{"formula": "Fr2AgBiCl6", "sg": "Fm-3m", "xc": "r²SCAN+rVV10", "Ag 4d orbital occupancy per atom": 9.9, "centroid of the occupied Ag 4d PDOS (E_VBM = 0) [eV]": -2.40, "Bi 6s orbital occupancy per atom": 2.0, "centroid of the occupied Bi 6s PDOS (E_VBM = 0) [eV]": -9.93, "Bi 6p orbital occupancy per atom": 1.9, "Cl 3p orbital occupancy per atom": 5.6}